Ti5GeSi2 (Ama2, no. 40)
functional: DFT (PBEsol)
N(E) within ~0.4 eV of E_F: 0.709 states/eV per atom

Al8CuCo5Ni2 (Amm2, no. 38)
functional: DFT (PBEsol)
volume per atom: 12 Å^3/atom

Si3C (P-1), P substituting for Si (site 5 of 6), 1 in 24
functional: DFT (r2SCAN)
N(E) within ~0.4 eV of E_F: 0.135 states/eV per atom

Al5MoTi2 (P4/mmm, no. 123), neutral Ti_Al (next to 8 Al and 4 Mo), 32-atom cell, from the pure elements
functional: DFT (PBEsol)
energy of formation: -0.5 eV

V2PdAg (C2/m)
functional: DFT (r2SCAN)
volume per atom: 14 Å^3/atom

CuPt2Co2 (Imm2, no. 44), (110) slab, 4.3 Å film
functional: DFT (r2SCAN)
net magnetic moment μ: 1.0 Bohr magnetons per atom

FeTi4 (I4/m, no. 87), (100) slab, 10.6 Å film
functional: r2SCAN+rVV10
work function φ: 3.9 eV

BeZnTe2 (Pmc21), neutral Zn-on-Te antisite (site 1 of 2), 32-atom cell, from the pure elements
functional: DFT (PBEsol)
energy of formation: 4.1 eV

BiAu3Mg4 (R-3m, no. 166), neutral V_Au (7-fold site), 32-atom cell
functional: DFT (r2SCAN)
N(E) within ~0.4 eV of E_F: 0.262 states/eV per atom

GaFe2Mn (Immm, no. 71), (010) slab, 8.0 Å film
functional: DFT (PBEsol)
N(E) within ~0.2 eV of E_F: 0.963 states/eV per atom
spin polarization near E_F: -13.39 %
largest local magnetic moment (spin contribution): 3.436 μB

CdPb2Se3 (P-3m1, no. 164), (10-10) slab, 7.3 Å film
functional: DFT (r2SCAN)
CBM depth below vacuum: 3.8 eV

RuNbP (Pnma, no. 62), (010) slab, 7.4 Å film
functional: r2SCAN+SOC
N(E) within ~0.2 eV of E_F: 0.639 states/eV per atom

Ni2VSi3 (R3m, no. 160), As_Si (site 2 of 3), 1 in 12
functional: GAM
remark: doubtful: it includes the strain energy of another functional's geometry
energy of substitution: 1.3 eV

BaIrNiZn (R3m), (11-20) surface, 6.4 Å film
functional: r2SCAN+rVV10
remark: doubtful: the cells may differ in a second way, such as a distortion that only some of them made, so their differences needn't come from the stated change
work function φ: 3.3 eV

Mo2WNb (F-43m, no. 216), Zr_W, 1 in 8
functional: DFT (PBEsol)
N(E) within ~0.4 eV of E_F: 0.535 states/eV per atom

LiNbO3-type TiMgO3 (R3c, no. 161), Te_Mg, 1 in 8
functional: BEEF-vdW
net μ_spin per cell: 1.999 μB
largest local magnetic moment (spin contribution): 0.382 μB

Cr4WSc (F-43m, no. 216), Mo_W, 12.5% Mo
functional: AM05
N(E) within ~0.4 eV of E_F: 0.762 states/eV per atom

Si8C7Ge (F-43m, no. 216), neutral C_i, 64-atom cell
functional: N12-SX
computed maximum bandgap in the neighbourhood of the Fermi energy: 0.232 eV
computed energy gap between occupied and unoccupied states: 0.232 eV
net μ_spin per cell: 2 μB
largest local magnetic moment (spin contribution): 0.400 μB

Y2SrF8 (C2, no. 5)
functional: TM
computed E_g (direct): 6.498 eV

PtCo2, (110) slab, about 7 Å thick ({100} on the underlying cubic axes), with Rh for the outermost Co
functional: BEEF-vdW
net magnetic moment μ: 1.0 Bohr magnetons per atom

IrCr (P-6m2, no. 187), (11-20) slab, 4.0 Å film
functional: PET-OMat-S (machine-learned potential)
E_surf: 2.8 J/m²

Zn4Cd2S3Se3 (P3m1, no. 156), Sb_S (site 1 of 3), 1 in 12
functional: hybrid DFT (HSE06)
computed energy gap between occupied and unoccupied states: 0.000 eV

AuSc3O6 (P-1, no. 2), (100) slab, 12.7 Å film
functional: DFT (PBEsol)
CBM depth below vacuum: 3.7 eV

In2Al3BAs6 (Cm), Ga substituting for In (site 2 of 2), 1 in 6
functional: DFT (PBEsol)
energy of substitution: -0.4 eV